Task: estimate the ωB97X-D3(BJ) result for the TS of the protolysis HfH2(CH3O)2(g) + H2(g) → HfH3(CH3O)(g) + CH3OH(g) (reaction path with spin multiplicity 1).
Answer: H-O distance (forming bond) 1.19 Å and H-O Mayer bond order (forming bond) 0.42

Task: estimate the ωB97X-D3(BJ) result for the product complex of the gas-phase protolysis Al(CH3CH(CH3)O)(CH3)2 + CH3C(O)OH → Al(CH3C(O)O)(CH3)2 + CH3CH(CH3)OH (singlet).
Answer: H-O distance (bond that the reaction forms) 1.03 Å and H-O Mayer bond order (bond that the reaction forms) 0.75

Task: estimate the ωB97X-D3(BJ) result for the reactant complex of the gas-phase protolysis Rh(acac)(cod) + (CH3)2NNH2 → Rh(CH3N(CH3)NH)(cod) + Hacac (singlet; Hacac: acetylacetone (enol), acac: acetylacetonate, cod: 1,5-cyclooctadiene).
Answer: H-O distance (bond that the reaction forms) 2.15 Å and H-O Mayer bond order (bond that the reaction forms) 0.02